ordered AlAs0.125Sb0.875 (space group #156) / DD-r2SCANH / calculated width of the largest electronic gap close to EF: 1.120 eV / calculated energy gap between occupied and unoccupied states: 1.120 eV
Ga5Al2As6Sb (space group #160) / HISS / calculated width of the largest electronic gap close to EF: 0.958 eV / calculated energy gap between occupied and unoccupied states: 0.958 eV
KLiCd3O4 (space group #8), mercury at the cadmium position (Hg_{Cd}) (site 2 of 3), Hg doping level: 11.1% / HSEsol+SOC / calculated width of the largest electronic gap close to EF: 1.930 eV / calculated energy gap between occupied and unoccupied states: 1.930 eV
Na2Li2IrO4 (space group #12), neutral missing oxygen atom (v_{O}) (3-fold site), calculated in a cell of 27 atoms / HSE06 (remark: doubtful) / calculated width of the largest electronic gap close to EF: 1.341 eV